Computed values

ordered PrMn2Ge0.25Si0.75C (space group Pm) by GGA-PBEsol → G 83 GPa, E 206 GPa
IrTaNbO7 (space group P21/c) by r²SCAN+rVV10 → average volume per atom 11.4 Å³/atom